Simulation summary

| compound | space group | system | method | mean nearest-neighbor separation [Å] | separation of the film's two opposite outermost atomic planes [Å] | smallest interatomic separation [Å] |
|---|---|---|---|---|---|---|
| Pd5Ni | R32 | (10-10) surface, 5.4 Å film | DFT (r2SCAN) | 2.597 | 4.072 | 2.473 |
| fluorite-type PtSn2(110) | - | t_film = 6.8 Å | DFT (r2SCAN) | 2.736 | 4.732 | 2.658 |
| Ru2ZnO6(001) | P42/mnm, tetragonal | t_film = 9.1 Å | DFT (r2SCAN) | 1.836 | 8.851 | 1.702 |
| La5As4Bi(11-20) | R-3m, rhombohedral | t_film = 4.4 Å | DFT (r2SCAN) | 2.893 | 2.868 | 2.853 |
| BaAl2Te4(100) | P4/nbm, tetragonal | t_film = 12.7 Å | hybrid DFT (HSE06) | 2.762 | 11.54 | 2.615 |
| Ba2Se3(110) | I41md, tetragonal | t_film = 6.4 Å | hybrid DFT (HSE06) | 2.843 | 5.463 | 2.374 |
| ordered Rb0.5K0.5Au(010) | Amm2, orthorhombic | t_film = 9.3 Å | DFT (r2SCAN) | 3.029 | 7.299 | 2.767 |
| SrRhCoAs2(100) | I-4m2, tetragonal | t_film = 7.8 Å | DFT (PBEsol) | 2.480 | 6.516 | 2.239 |
| Pd3Se2(0001) | R32, rhombohedral | t_film = 10.4 Å | DFT (PBEsol) | 2.481 | 8.749 | 2.427 |
| CoNiAs(110) | F-43m, cubic | t_film = 9.5 Å | DFT (r2SCAN) | 2.285 | 7.805 | 2.240 |
| AlGeP | P3m1 | (11-20) surface, 9.8 Å film | DFT (r2SCAN) | 2.357 | 8.739 | 2.291 |
| In4Bi(010) | C2/m, monoclinic | t_film = 4.7 Å | DFT (PBEsol) | 3.071 | 2.588 | 3.026 |
| BaAuSn(11-20) | P-6m2, hexagonal | t_film = 7.3 Å | DFT (PBEsol) | 2.961 | 5.160 | 2.741 |
| Cu3Al2(10-11) | R-3m, rhombohedral | t_film = 9.3 Å | DFT (r2SCAN) | 2.486 | 8.297 | 2.441 |
| scandium nickel borocarbide(100) | I4/mmm, tetragonal | t_film = 8.4 Å | DFT (r2SCAN) | 1.799 | 6.783 | 1.440 |
| CsCdBiBr6(11-20) | P312, trigonal | t_film = 10.9 Å | hybrid DFT (HSE06) | 2.787 | 11.07 | 2.529 |